DFT results

| Crystal | Space group | Functional | Formation enthalpy [eV/atom] | experiment |
|---|---|---|---|---|
| Li3CoO3 | P-1 | r²SCAN+U | -1.76 | - |
| NaCaMn2(HPO4)2(PO4) | C2/c | r²SCAN+U | -2.45 | - |
| Rb3SmTm2Te6 | C2/m | r²SCAN+rVV10 | -1.64 | - |
| Cr-Ni-Ru compound Cr$_{2}$Ni$_{6}$Ru | C2/m | r²SCAN | 0.05 | - |
| Ba$_{5}$RhP (barium rhodium phosphide) | P2$_{1}$/m | r²SCAN+rVV10 | -0.50 | - |
| La-Cu-Ag compound La$_{4}$Cu$_{3}$Ag | Pmm2 | r²SCAN | -0.17 | - |
| CsScInCl$_{6}$ (cesium scandium indium chloride) | P312 | r²SCAN+rVV10 | -2.01 | - |
| Sr$_{5}$Au$_{4}$Ge (strontium gold germanide) | P4/mmm | r²SCAN | -0.72 | - |
| RbCa$_{2}$PuCl$_{8}$ (rubidium calcium plutonium chloride) | P2/m | r²SCAN+U | -2.51 | - |
| Y2AuZn5 | Cmcm | r²SCAN | -0.50 | - |
| Ti$_{6}$PdC$_{4}$ (titanium palladium carbide) | Cmcm | r²SCAN | -0.87 | - |
| Ca-La-Al compound CaLa$_{2}$Al | P4/mmm | r²SCAN | -0.16 | - |
| Ni$_{2}$CoSe$_{2}$ (nickel cobalt selenide) | Ibam | r²SCAN | -0.15 | - |
| CuRhS$_{2}$ (copper rhodium sulfide) | R$\bar{3}$m | r²SCAN | -0.46 | - |
| Ni$_{2}$IrSe$_{6}$ (nickel iridium selenide) | C2/m | r²SCAN+rVV10 | -0.35 | - |
| MnCr$_{2}$Te$_{6}$ (manganese chromium telluride) | C2/m | r²SCAN+rVV10 | -0.39 | - |
| BaCrO$_{4}$ (barium chromium oxide) | P2$_{1}$/c | r²SCAN | -2.58 | BaCrO4 (Pnma): formation enthalpy = -1429 kJ/mol (298 K) |
| Sc-Mg-Au compound ScMgAu$_{4}$ | C2/m | r²SCAN | -0.66 | - |
| NaCdVCl$_{6}$ (sodium cadmium vanadium chloride) | P$\bar{3}$1c | r²SCAN+U+rVV10 | -1.57 | - |
| MgAl$_{2}$H$_{8}$ (magnesium aluminum hydride) | P$\bar{3}$m1 | r²SCAN+rVV10 | -0.08 | formation enthalpy = -23.1 kcal/mol |
| Ba-Au-Zn compound Ba$_{8}$Au$_{3}$Zn | R$\bar{3}$m | r²SCAN+rVV10 | -0.38 | - |
| RbRu(HF$_{2}$)F$_{4}$ | P1 | r²SCAN | -2.20 | - |
| Sr$_{2}$TiRuO$_{6}$ (strontium titanium ruthenium oxide) | I4/m | r²SCAN | -2.77 | - |
| LaOsSi$_{3}$ (lanthanum osmium silicide) | I4mm | r²SCAN | -0.67 | - |